Computed values

At the harmonic transition-state theory on RPBE//rev-vdW-DF2 level, the reaction Ru(EtCp)(dmpd)* → Ru(CH3C(CH)CHC(CH2)CH3)(EtCp)* + H* on Ru(10-15) precovered with 5.9 CO per nm² (1.69 nm² cell, dmpd: 2,4-dimethylpentadienyl) (remark: the barrier may be too high, as the path starts above the reactants' lowest state; any barrier to entering the layer is left out; may be too fast, as any rise to the separated fragments isn't counted) shows a decadic logarithm of the reactive sticking coefficient at 300 °C in the absence of blocking by the layer of -13.3.